Calculated properties

## KRbCl2F12 (space group R-3)
r2SCAN results
average volume per atom: 14.4 Å3/atom

## PdCaO3 (space group P6322)
r2SCAN results
average volume per atom: 13.5 Å3/atom

## Ga2Pt2CaBa (space group P-3m1)
r²SCAN+D3(BJ) results
average volume per atom: 23.0 Å3/atom

## SnAgGe2Te4 (space group P2/m)
r2SCAN results
average volume per atom: 27.2 Å3/atom